compound & symmetry & method & result \\
\hline
ordered Hf$_{0.25}$Ti$_{0.75}$ & Pmmn, #59 & r2SCAN & NN Ti–Ti separation 2.90 angstrom; minimum Hf–Ti interatomic distance 2.97 angstrom \\
Y-Pd-Bi compound YPd$_{12}$Bi$_{3}$ & P4/mmm, #123 & r2SCAN & NN Pd–Pd separation 2.86 angstrom; minimum Pd–Bi interatomic distance 2.87 angstrom; minimum Y–Pd interatomic distance 2.90 angstrom \\
C2H6N4S & P-1 & r2SCAN+rVV10 & minimum H–N interatomic distance 1.01 angstrom; minimum C–N interatomic distance 1.18 angstrom; minimum C–S interatomic distance 1.64 angstrom \\
Cs$_{2}$CuC$_{2}$O$_{6}$ & Fdd2, #43 & r2SCAN & minimum C–O interatomic distance 1.26 angstrom; minimum Cu–O interatomic distance 1.92 angstrom; minimum Cs–O interatomic distance 3.03 angstrom \\
YbAgGe & P-62m & r2SCAN & minimum Ag–Ge interatomic distance 2.73 angstrom; minimum Yb–Ge interatomic distance 3.00 angstrom \\
chromium uranium vanadium oxide Cr$_{2}$UVO$_{8}$ & Cmmm, #65 & r2SCAN+U & minimum V–O interatomic distance 1.90 angstrom; minimum Cr–O interatomic distance 1.97 angstrom; minimum U–O interatomic distance 2.03 angstrom \\
Y2In & Pnma & r2SCAN & minimum Y–In interatomic distance 3.19 angstrom \\
Ca-Mg-Al compound CaMg$_{6}$Al & Amm2, #38 & r2SCAN & minimum Mg–Al interatomic distance 2.97 angstrom; NN Mg–Mg separation 3.02 angstrom; minimum Ca–Al interatomic distance 3.20 angstrom \\